DFT results

1. strontium digallide [P6/mmm]: r2SCAN Raman shift of the strongest line above 50 cm⁻¹ 223 1/cm, maximum zone-center phonon frequency without the nonanalytic correction 223 1/cm